{"compound": "bare W(110)", "system": "reaction MoO2Cl2 → MoO2Cl2* (between the inhibitors) at a full inhibitor layer of butanethiol (bound by BuSH → C4H9S* + ½ H2; 6.1 per nm²), less one molecule per cell,, 1.48 nm² cell", "method": "r2SCAN+rVV10", "remark": "not checked against measurements; the inhibitors move aside, over an unknown barrier; the reference layer relaxed to a lower form", "adsorbed-product state energy with respect to the isolated reactants [eV]": -4.63}
{"compound": "(0001)-oriented Ru with a (2×2) superstructure of hcp-bound O (one O per four surface Ru atoms)", "system": "(cyclopentadienyl)tris(dimethylamido)hafnium adsorbed, 1.01 nm² cell", "method": "r2SCAN+rVV10", "remark": "crowded by its periodic images; the adsorbed molecule has a nearly broken bond", "closest Hf···O contact, Hf of the molecule to O of the surface [angstrom]": 2.15, "closest Hf···Ru contact, Hf of the molecule to Ru of the surface [angstrom]": 2.88, "closest N···Ru contact, N of the molecule to Ru of the surface [angstrom]": 2.24, "maximum Hf-N bond strain in the molecule on adsorption [%]": 22, "adsorbate net charge from Bader analysis [e]": 0.31}
{"compound": "product state of O-H* + Ru(cymene)(chd) → O-Ru(cymene)(chd·H)* on amorphous HfO₂ with 6.7 OH per nm²", "system": "reaction Ru(cymene)(chd·H)* + H2 → RuH(cymene)(chd·H)* + H* (with that H on an atom that held the fragment), 1.19 nm² cell", "method": "optB88-vdW//r2SCAN+rVV10", "remark": "not checked against measurements; a product has no bond to the surface, and might desorb; one patch of a glass that a learned potential made; other bonds change too", "adsorbed-product state energy with respect to the isolated reactants [eV]": -0.42}
{"compound": "amorphous SiO2 with 4.1 OH per nm²", "system": "reaction O-H* + HfCl4 → O-HfCl3* + HCl at a full inhibitor layer of (dimethylamino)dimethyl(3,3,3-trifluoropropyl)silane (bound by SiMe2(C2H4CF3)(NMe2) + H* → SiC5H10F3* + C2H7N; 2.1 per nm²), 1.45 nm² cell", "method": "HSE06-D3(BJ)//r2SCAN+rVV10", "remark": "not checked against measurements; one patch of a glass that a learned potential made; the slab has a lower form", "apparent activation energy relative to the separated reactants [eV]": 0.29, "activation barrier from the adsorbed state [eV]": 0.91, "shift of the transition-state energy by the inhibitor, inhibited less uninhibited surface, each at its best site [eV]": 1.02, "adsorbed-product state energy with respect to the isolated reactants [eV]": 0.00, "energy of the separated products relative to the separated reactants [eV]": 0.13}
{"compound": "TiN (100), bare", "system": "reaction MoCl5 → MoCl4* + Cl* at a full inhibitor layer of benzoic acid (bound by PhCOOH → C7H5O2* + ½ H2; 5.6 per nm²), 1.78 nm² cell, gas at 10 Pa", "method": "transition-state theory on rev-vdW-DF2//r2SCAN+rVV10", "remark": "not checked against measurements; a surface atom is drawn up, over an unknown barrier; each molecule is taken to wait as the bound ion; from a constrained structure, not a true saddle; the adsorbed precursor is ionized, so this holds only at about one per cell; the final products' energy is unknown; with estimated vibrations", "log₁₀ of the net reaction rate per surface site (s⁻¹) at 250 °C, side reactions ignored": -50.2, "log₁₀ of the net reaction rate per surface site (s⁻¹) at 400 °C, side reactions ignored": -38.1, "log₁₀ of the net reaction rate per surface site (s⁻¹) at 550 °C, side reactions ignored": -31.6}
{"compound": "pristine Cu(111)", "system": "hydridodimethylaluminium adsorbed on a full inhibitor layer of aniline (bound by aniline → C6H6N* + ½ H2; 5.4 per nm²), less one molecule per cell,, 1.48 nm² cell", "method": "r2SCAN+rVV10", "remark": "not checked against measurements", "energy change on adsorption of the intact molecule (negative if bound) [eV]": -0.59}